Simulation summary

compound & symmetry & case & method & largest on-site spin moment [μB] \\
\hline
AgP2Se6V & C2, monoclinic & atomically thin sheet, 1-layer & rev-vdW-DF2 & 1.874 \\
BaCoMnO5Sr & Pmmm, orthorhombic & - & HSE & 3.516 \\